{"compound": "Bi2 In1 Mn1 O6", "space_group": "P1", "method": "r²SCAN+U", "mean local plus induced spin moment per Mn atom [μ_B]": 4}
{"compound": "Ba1 Co2 Ge2", "space_group": "I4/mmm", "method": "r2SCAN meta-GGA", "remark": "With all its spins parallel, the crystal lies 26 meV per spin above this order in r2SCAN, which is far less than in the model. So its spins don't follow the model, and none of these values can be relied on", "mean local plus induced spin moment per Co atom [μ_B]": 1.07}
{"compound": "BaFeIrAs2", "space_group": "I-4m2", "method": "r2SCAN meta-GGA", "mean local plus induced spin moment per Fe atom [μ_B]": 2.9}
{"compound": "Na2CrZr2Se6", "space_group": "C2/m", "method": "r2SCAN meta-GGA", "mean local plus induced spin moment per Cr atom [μ_B]": 3.9}
{"compound": "EuMgGe", "space_group": "Pnma", "method": "r²SCAN+U", "mean local plus induced spin moment per Eu atom [μ_B]": 6.99}
{"compound": "Mg1 Rh3 V2", "space_group": "P4/mmm", "method": "r2SCAN meta-GGA", "mean local plus induced spin moment per V atom [μ_B]": 1.05}
{"compound": "Cu1 O4 U1", "space_group": "P21/c", "method": "r²SCAN+U", "mean local plus induced spin moment per Cu atom [μ_B]": 1}
{"compound": "Cr1 O4 Ta1", "space_group": "P2/c", "method": "r²SCAN+U", "mean local plus induced spin moment per Cr atom [μ_B]": 3}
{"compound": "Co6 Mo1 V1", "space_group": "P4/mmm", "method": "r2SCAN meta-GGA", "mean local plus induced spin moment per V atom [μ_B]": 0.79}
{"compound": "O6 Ti2 V1", "space_group": "P42/mnm", "method": "r²SCAN+U", "mean local plus induced spin moment per V atom [μ_B]": 1}
{"compound": "F4 Pd1 Rb1", "space_group": "C2/c", "method": "r2SCAN meta-GGA", "mean local plus induced spin moment per Pd atom [μ_B]": 1}
{"compound": "Mn2 O7 Ta2", "space_group": "C2/m", "method": "r²SCAN+U", "mean local plus induced spin moment per Mn atom [μ_B]": 5}
{"compound": "Sc6CBi2", "space_group": "Fm-3m", "method": "r2SCAN meta-GGA", "mean local plus induced spin moment per Sc atom [μ_B]": 0.73}
{"compound": "Fe1 I4 Rb2", "space_group": "P21", "method": "r²SCAN+U+rVV10", "mean local plus induced spin moment per Fe atom [μ_B]": 4}
{"compound": "In3 O8 Rb3 Ru1", "space_group": "R-3m", "method": "r2SCAN meta-GGA", "mean local plus induced spin moment per Ru atom [μ_B]": 2}
{"compound": "Ag1 S2 V1", "space_group": "P-6m2", "method": "r2SCAN meta-GGA", "remark": "With all its spins parallel, the crystal lies 26 meV per spin above this order in r2SCAN, which is far less than in the model. So its spins don't follow the model, and none of these values can be relied on", "mean local plus induced spin moment per V atom [μ_B]": 0.60}